Simulation summary

AuCuGa₂S₄ (I4̄) | HSE06 + SOC | intrinsic electron or hole concentration at 900 K: 2.1e+15 per cm³
half-Heusler AlGeLi | HSE06 + SOC | intrinsic electron or hole concentration at room temperature: 1.1e+16 per cm³ | intrinsic electron or hole concentration at 600 K: 1.1e+18 per cm³ | intrinsic electron or hole concentration at 900 K: 6.8e+18 per cm³
Ba5Sb4 (Cmce) | HSE06 + SOC | intrinsic electron or hole concentration at 600 K: 2.6e+17 per cm³ | intrinsic electron or hole concentration at 900 K: 4.5e+18 per cm³
Hf₂N₂Se (P6₃/mmc) | HSE06 + SOC | intrinsic electron or hole concentration at 900 K: 1e+16 per cm³
FeNb₂PdSn₂ (I4̄2d) | HSE06 + SOC | intrinsic electron or hole concentration at 600 K: 8.5e+16 per cm³ | intrinsic electron or hole concentration at 900 K: 2.2e+18 per cm³
InS (I4/mmm) | r²SCAN + SOC (remark: The undoped crystal's own electrons and holes change the coefficient by 10 μV/K or more up to 10¹⁹ per cm³ at 600 K and up to 10²⁰ at 900 K, and the second set's often at heavier doping and lower temperature too. Those values, of which some even have their sign reversed, hang on the gap, and on giving electrons and holes the same relaxation time. r2SCAN usually makes a gap too narrow. HSE06 gives these bands a gap of 0.63 eV) | intrinsic electron or hole concentration at room temperature: 4.8e+16 per cm³ | intrinsic electron or hole concentration at 600 K: 2.7e+18 per cm³ | intrinsic electron or hole concentration at 900 K: 1.4e+19 per cm³
InPSZn (R3m) | HSE06 + SOC | intrinsic electron or hole concentration at 900 K: 7.7e+14 per cm³
ZrS2 (R-3m) | r²SCAN + SOC (remark: The undoped crystal's own electrons and holes change the coefficient by 10 μV/K or more up to 10¹⁸ per cm³ at 900 K, and the second set's often at heavier doping and lower temperature too. Those values hang on the gap, and on giving electrons and holes the same relaxation time. r2SCAN usually makes a gap too narrow. HSE06 gives these bands a gap of 1.62 eV) | intrinsic electron or hole concentration at 600 K: 3.6e+15 per cm³ | intrinsic electron or hole concentration at 900 K: 2.5e+17 per cm³
CuNaS₃Ti (Pnma) | HSE06 + SOC | intrinsic electron or hole concentration at 600 K: 2.4e+16 per cm³ | intrinsic electron or hole concentration at 900 K: 8.7e+17 per cm³
BaAgBi (P63/mmc) | r²SCAN + SOC (remark: The undoped crystal's own electrons and holes change the coefficient by 10 μV/K or more up to 10¹⁹ per cm³ at 300 K, up to 10¹⁹ at 600 K and up to 10²⁰ at 900 K, and the second set's often at heavier doping and lower temperature too. Those values, of which some even have their sign reversed, hang on the overlap, and on giving electrons and holes the same relaxation time. r2SCAN can close a real gap) | intrinsic electron or hole concentration at room temperature: 6.4e+18 per cm³ | intrinsic electron or hole concentration at 600 K: 2.1e+19 per cm³ | intrinsic electron or hole concentration at 900 K: 4.4e+19 per cm³
BiCdS2Br (C2/m) | r²SCAN + SOC | intrinsic electron or hole concentration at 900 K: 6e+15 per cm³
Cd₂P₃SbSn₂ (C2) | HSE06 + SOC | intrinsic electron or hole concentration at 600 K: 3.6e+15 per cm³ | intrinsic electron or hole concentration at 900 K: 1.1e+17 per cm³